Simulation summary

Ca3MgC4N8 (No. 166) | r2SCAN | hole mass (harmonic mean over directions): 0.921 m_e | shear modulus (Hill average): 21.89 GPa | Young's modulus (Hill average): 60.23 GPa | elastic constant C11: 114.6 GPa | elastic constant C12: 39.67 GPa
TiSi3O8 (P2/m), +1.5% biaxial strain in the (001) plane, other dimensions held | optB88-vdW | hole mass (harmonic mean over directions): 1.590 m_e | energy relative to the unstrained cell: 7.605 meV/atom | mean in-plane stress, positive in tension: 8.960 GPa